Q: What does rev-vdW-DF2 give for the reaction cyclo[CH(SiCl)CHCHCHCH]* → cyclo[CH(Si)CHCHCHCH]* + Cl* on Si-terminated C49-TiSi2(021) (axes a < c < b) (remark: this method missed its lab check)?
A: The activation barrier from the adsorbed reactant is 0.59 eV.

Q: What does rev-vdW-DF2 give for the dissociation of adsorbed RuO2 into adsorbed RuO and O on Ru(10-11)?
A: The Ru-O distance in the transition state (breaking bond) is 2.32 Å, the magnitude of the transition state's imaginary frequency (rigid slab) is 187 cm-1, the net Bader charge on the adsorbate in the transition state is -0.75 e and the zero-point correction to the forward barrier is -0.02 eV.

Task: estimate the PBEsol ΔSCF on r²SCAN+rVV10 geometries result for a C atom (in C3H7Si; bonded to 2 H and 2 C) of reacted Si(nPr)Cl3 (split into C3H7Si (on W) and 3 × Cl (on W)) on bare W(110) (coverage 0.88 per nm²) (remark: not checked against measurements; other products may be lower; a charge-transfer final state, so the main line may lie higher).
Answer: core-level C 1s binding-energy shift (relative to C bonded to 2 H and 2 C in gaseous Si(nPr)Cl3, after adding the adsorbate-free surface's work function) -1.28 eV

Task: estimate the HSE06 result for O at an interstitial site (O_i) in wurtzite GaN (charge state -2).
Answer: distance from O to Ga (the 4th to 6th nearest Ga) 2.51 Å and stretching force constant between O and Ga (the 4th to 6th nearest Ga) -1.9 eV/Å²

Task: estimate the r²SCAN+rVV10 result for the reaction O-H* + Hf(MeCp)2Me(OMe) → O-Hf(MeCp)2(OMe)* + CH4 (Hf(MeCp)2Me(OMe) = methoxo(methyl)bis(methylcyclopentadienyl)hafnium) on a-MoO3 with 4.1 OH/nm² (Mo native oxide model) (supercell area of 1.46 nm²) (remark: this method missed its lab check on barriers; from a constrained structure, not a true saddle; one patch of a glass that a learned potential made).
Answer: transition-state energy (relative to the separated reactants) -0.36 eV

Q: What does PBEsol ΔSCF on r²SCAN+rVV10 geometries give for an F atom (in C2HF3O2; bonded to C; one of 3 alike) of reacted CF3COOH (inserted into a surface Si-Si bond) on Si(100)-2×1 surface saturated with H–Si–Si–OH dimers, all oriented the same way within a row (surface coverage 0.85 nm⁻²) (remark: other products may be lower)?
A: The core-level F 1s binding energy (from the vacuum level of the adsorbate-free surface, calibrated to one measured line) is 692.54 eV.

Q: What does r²SCAN+rVV10 give for the etch step (*C)3Si(OH) + HCl(g) → (*C)2SiCl(OH) + *CH (HCl breaking the Si-C back bond) on OH-covered 4H-SiC(0001) (one OH on each outermost Si) (in-plane cell area of 0.98 nm²) (remark: on the hexagonally stacked one of this polytype's two terraces)?
A: The zero-point correction to the activation barrier (from the adsorbed state) is 0.01 eV, the zero-point correction to the transition-state energy (relative to the separated reactants) is 0.07 eV, the zero-point correction to the adsorption energy before reaction is 0.06 eV and the zero-point correction to the reaction energy (from the separated reactants to the product) is 0.13 eV.

Q: What does r²SCAN with HSE06 band edges give for Mg substituting for Al (Mg_Al) in Al7BN8 in Cm (ordered alloy, 4b site with 4 N nearest neighbors at an average distance of 1.90 Å, under the growth conditions most favorable for the defect, Δμ_Mg = -0.85 eV and Δμ_Al = -2.23 eV relative to the elemental phases) (remark: the host itself is unstable; the chemical potentials are unsure; an unsure finite-size correction; not checked against measurements)?
A: The formation energy with Fermi level at valence band top (charge +3) is -0.34 eV.

Q: What does r²SCAN give for substitutional C_O in the Ti3AlC(001)-electrode/a-HfO2/Ti3AlC(001)-electrode stack (electrode plane in contact with the oxide, interface 1, first shell of 1 Al + 2 Hf, defect coverage 7.2×10¹³ cm⁻²) (remark: one site in one model; the defect moves or rebonds away from this site)?
A: The length of the C atom's shortest bond, to Ti is 2.07 Å and the Bader charge of the C atom is -2.58 e.

Q: What does r²SCAN+rVV10 give for polar orthorhombic (Pca21) Hf0.5Zr0.5O2 with Al on 6.25% of the cation sites and compensating vacancies on 1.56% of the O sites (clamped to the polar phase's (111) plane at -1% biaxial strain, in its own lowest orientation, one quasi-random Hf15Zr15Al2O63 cell) (remark: not checked against measurements)?
A: The energy relative to the polar Pca21 film is 0.0 meV per formula unit.

Q: What does r²SCAN+rVV10 give for an acetic acid molecule adsorbed on the bare (10-10) surface of AlN (1.08 intact molecules per nm²) (remark: at best metastable, as a reacted form is lower in r2SCAN+rVV10)?
A: The shortest bond from adsorbate O to surface Al is 1.76 Å, the shortest bond from adsorbate C to surface N is 1.53 Å, the shortest hydrogen bond (O-H···N, from the adsorbate's H to the acceptor) is 1.86 Å, the largest change in C-O bond length on adsorption is 0.209 Å, the largest change in C-C bond length on adsorption is 0.021 Å and the largest change in O-H bond length on adsorption is 0.018 Å.

Q: What does r²SCAN + T-matrix give for Ni at an interstitial site (Ni_i) in cubic BP (zero net charge) (remark: not checked against measurements)?
A: The resonant phonon-scattering frequency is 2.8 THz.

Q: What does r²SCAN on HSE06 geometries give for a Ge monovacancy (V_Ge) in zinc-blende SiGe in F-43m (an ordered alloy, charge -3, spin 1/2, about C2v symmetry, nucleus: Si with 3 Ge at 2.44 to 2.46 Å, 3.1 Å from the atom with the most spin, mean of 2 alike) (remark: a lower, rearranged state exists; the state is in doubt; rough, as it's sensitive to the k-mesh; the isotropic part lacks core polarization)?
A: The isotropic ²⁹Si hyperfine coupling a is 27.8 MHz and the axial ²⁹Si hyperfine coupling b (A∥ = a + 2b) is 0.14 MHz.

Task: estimate the rev-vdW-DF2 result for the sublimation 1/2 Al2(dmae)2Cl4(s) → AlC4Cl2H10NO(g) (molecular crystal, space group P21/c, 2 formula units per primitive cell, hypothetical packing copied from the Ga analogue) (remark: this method missed its lab check on differences between like compounds).
Answer: change in zero-point energy on sublimation -5.5 kJ/mol

Task: estimate the transition-state theory on r²SCAN+rVV10 result for the reaction Ru(tmm)(CO)3 → Ru(tmm)(CO)2* + CO (Ru(tmm)(CO)3 = tricarbonyl(trimethylenemethane)ruthenium) at a full inhibitor layer of methanesulfonic acid (bound by MeSO3H + NH2* → CH3SO3* + NH3; 3.4 per nm²), less one molecule per cell, on amorphous Si3N4 with 4.3 NH2 and 4.3 NH per 100 Å² of surface (A = 1.16 nm², P = 10 Pa) (remark: not checked against measurements; an unconfirmed saddle; its edge-sharing tetrahedra may be unusually reactive; one patch of a glass that a learned potential made; the slab has a lower form; with estimated vibrations).
Answer: log10 of the net rate per site in s⁻¹, ignoring competing reactions (150 °C) -16.4, log10 of the net rate per site in s⁻¹, ignoring competing reactions (250 °C) -13.3 and log10 of the net rate per site in s⁻¹, ignoring competing reactions (350 °C) -11.2

Task: estimate the a collision-limit estimate on ωB97M(2)//PBE0-D3(BJ) result for the gas-phase reaction ZnHCl → ZnCl + H (remark: not checked against measurements).
Answer: log10 of an upper bound on the high-pressure rate constant in s⁻¹ (200 °C) -20.5, log10 of an upper bound on the high-pressure rate constant in s⁻¹ (300 °C) -14.0 and log10 of an upper bound on the high-pressure rate constant in s⁻¹ (400 °C) -9.5

Task: estimate the optB88-vdW//r²SCAN+rVV10 result for an inhibitor layer of (dimethylamino)trimethylsilane (bound by SiMe3(NMe2) → SiC5H14N* + ½ H2) on Co(0001) (clean surface) (supercell area of 1.47 nm²) (remark: r2SCAN+rVV10 missed its lab check on layers' densities and losses).
Answer: saturation coverage (until sites run out or further molecules gain over 0.5 eV less than the first) 2.0 molecules per nm²

Q: What does LAK on r²SCAN geometries give for an O atom (bonded to 1 In, 2 Ga and 1 Zn; 3.43 Å from the defect) at interstitial H (charge +1; as a hydroxyl; nearest metals Ga at 2.4 Å, Ga at 2.5 Å, Ga at 2.5 Å, Ga at 2.7 Å and In at 3.2 Å) in In-Ga-Zn oxide (amorphous, 1:3:2 metal atomic ratio) (remark: such values missed their lab check; a learned potential made the glass; the sign means little, as η is near 1)?
A: The quadrupole coupling C_Q of ¹⁷O is -3.16 MHz.

Q: What does binary-encounter-Bethe (BEB) theory on Hartree-Fock orbitals with an ωB97M-V threshold give for gaseous Ir(C5Me5)(C2H4) (name: (ethylene)(pentamethylcyclopentadienyl)iridium) (remark: not checked against measurements; Hartree-Fock's electronic state may differ from DFT's)?
A: The total electron-impact ionization cross section at 50 eV is 33.7 Å², the total electron-impact ionization cross section at 70 eV is 35.5 Å², the total electron-impact ionization cross section at 100 eV is 34.5 Å², the total electron-impact ionization cross section at 200 eV is 27.4 Å², the total electron-impact ionization cross section at 500 eV is 16.0 Å² and the total electron-impact ionization cross section at 1000 eV is 9.72 Å².

Task: estimate the HSE06 ΔSCF on r²SCAN+rVV10 geometries result for a Ti atom (bonded to 4 Cl, and to O of the surface) of intact adsorbed TiCl4 on amorphous InGaZnO4 with 6.9 OH per nm² (coverage 0.86 per nm²) (remark: its lab check passed, but had no case like this; one small patch, and a learned potential made the glass; the surface is metastable, as it has a lower form; its calibration, in a metal, may not carry over; a bond of the surface opens; less sure, as electrons probably drifted into a level that the hole pulls down; less sure for a transition metal in a compound).
Answer: core-level Ti 2p3/2 binding energy (from the vacuum level of the adsorbate-free surface, calibrated to one measured line) 462.64 eV

Q: What does r²SCAN give for a free-standing 2.87 nm thick (100) film of NiSi2 in Fm-3m (21 atomic layers, both faces Si-terminated, 300 K, current along [001]) (remark: not checked against measurements)?
A: The ballistic conductance per width is 21.4 G₀/nm, the ballistic conductance per cross-sectional area is 0.577 ×10¹⁵ S/m², the ratio to the bulk's ballistic conductance per area is 1.10 and the ratio to the bulk's conductivity (at the same constant relaxation time) is 1.05.

Task: estimate the rev-vdW-DF2 result for the elementary step SiH3SiH2* + * → SiH3* + SiH2* on Si-terminated TaSi2(10-12) (remark: not checked against measurements).
Answer: reaction energy (each species adsorbed separately) -0.34 eV

Task: estimate the PBEsol result for S dopant at the fcc-Cu Σ17[001](410) STGB (solute coverage of one atom per 0.79 nm²) (remark: only its sign in r2SCAN was checked against measurements).
Answer: Rice-Wang change in the work of separation per solute atom (negative if embrittling) (solute at its most stable site on either fracture surface) -1.64 eV

Q: What does PBEsol give for a 3-atom Ru cluster on the bare TaC(100) surface (putative global minimum, unreacted with the surface) (remark: the same calculation in r2SCAN+rVV10 missed its lab check)?
A: The binding energy per atom against isolated adatoms (positive if bound) is 0.69 eV, the energy to detach one atom as an isolated adatom is 1.07 eV, the energy per atom relative to the bulk metal is 1.42 eV and the binding energy per atom against free atoms (positive if bound) is 6.35 eV.

Q: What does PBEsol ΔSCF on r²SCAN geometries give for the vacancy–vacancy complex (V_O–V_Si) in zircon-type HfSiO4 (charge -2, atom: O with 2 Hf at 1.92 to 1.99 Å, 1.7 Å from the defect) (remark: such values missed their lab check)?
A: The core-level O 1s binding-energy shift (relative to the perfect crystal) is -2.90 eV.

Q: What does HSE06 give for AgTe3 in Im-3m (r2SCAN structure) (remark: without dispersion, so weakly bound layers or chains may lie too far apart; the lattice has imaginary phonons at 295 K in one or more functionals)?
A: The mean Fermi velocity is 12.3 ×10⁵ m/s.

Q: What does RPBE//rev-vdW-DF2 give for the reaction 2 Co(CH2CHCH2)(CO)3(g) + SiH2Cl2(g) → Co2Si(s) + C2H4(g) + 2 C2H2(g) + 6 CO(g) + H2(g) + 2 HCl(g) (remark: this method missed its lab check, putting depositions too far uphill)?
A: The electronic reaction energy is 8.79 eV, the reaction free energy with each gas at 1 bar (200 °C) is 1.99 eV, the reaction free energy with each gas at 1 bar (300 °C) is 0.74 eV and the reaction free energy with each gas at 1 bar (400 °C) is -0.51 eV.

Q: What does r²SCAN+rVV10 give for polar orthorhombic HfO2 (space group 29) with cation-site Cr at 12.5% and compensating O vacancies on 3.12% of the O sublattice (zero stress, single Hf28Cr4O62 SQS, single domain, axis 1 ∥ long axis, axis 3 ∥ P (fluorite reference)) (remark: not checked against measurements)?
A: The piezoelectric constant d33 is -1.7 pm/V, the piezoelectric constant d31 is -1.8 pm/V, the piezoelectric constant d32 is -1.9 pm/V, the piezoelectric constant d15 is -2.3 pm/V, the piezoelectric constant d24 is 5.8 pm/V and the piezoelectric constant d33,f of a clamped film (along c) is -2.87 pm/V.

Q: What does PBE0-D3(BJ)//ωB97X-D3(BJ) give for the gas-phase ligand exchange Pt(CH3)2(cod) + Si2H6 → PtH(CH3)(cod) + CH3SiH2SiH3 (cod: 1,5-cyclooctadiene) (remark: not checked against measurements; part of the path wasn't followed, so the barrier may be higher)?
A: The transition-state enthalpy at 298 K (relative to the separated reactants, singlet path, step 2 of 2) is 49.0 kJ/mol.

Task: estimate the RPBE at r²SCAN's lattice result for C at an interstitial site (C_i) in baddeleyite (ZrO2) (defect charge +4, C1 point symmetry) (remark: the structure may be metastable in r2SCAN).
Answer: mean distance from C to 3 O neighbours (for the defect's C) 1.293 Å

Task: estimate the PBEsol ΔSCF on r²SCAN+rVV10 geometries result for a Hf atom (bonded to 4 N, and to 2 O of the surface) of intact adsorbed Hf(NMe2)4 on HfO2(-111) (monoclinic, hydroxylated, 2.3 terminal OH nm⁻² + 2.3 bridging OH nm⁻²) (surface coverage 0.76 nm⁻²) (remark: not checked against measurements; at best metastable, as a reacted form is lower; less sure for a transition metal in a compound).
Answer: core-level Hf 4f7/2 binding-energy shift (relative to Hf bonded to 4 N in gaseous Hf(NMe2)4) 0.67 eV

Q: What does B2GP-PLYP-D3(BJ)//ωB97X-D3(BJ) give for the gas-phase dissociative ionization e⁻ + Si(OMe)2(OEt) → Si(OMe)(OEt) + OCH3⁺ (rearranged) + 2 e⁻ (remark: not checked against measurements)?
A: The thermochemical threshold energy at 0 K is 10.03 eV.